crystal  system  functional  remark  result
ferroelectric o-phase (Pca21) Hf0.5Zr0.5O2 (001) layer between two grounded W (110) contacts  8-cation-plane ordered alloy film, ε_biaxial = +1%, W (bcc) strained to match, abrupt contacts, single-domain state, P vs. cubic fluorite  TASK on r2SCAN+rVV10 geometries  the same calculation in HSE06 missed its lab check  electron barrier (interface that the polarization points away from) 1.91 eV; electron barrier (interface that the polarization points toward) 2.26 eV; hole barrier (interface that the polarization points away from) 3.41 eV; hole barrier (interface that the polarization points toward) 3.06 eV
a-SiO2 slab with 4.1 surface OH per nm²  reaction O-H* + TiI4 → O-TiI3* + HI, 10 Pa gas pressure, 1.45 nm² cell  transition-state theory on HSE06-D3(BJ)//r2SCAN+rVV10  not checked against measurements; one patch of a glass that a learned potential made; the slab has a lower form  Arrhenius activation energy of desorption of the gaseous product (250 °C) 0.25 eV; log10 of the rate constant of desorption of the gaseous product in s⁻¹ (250 °C) 11.9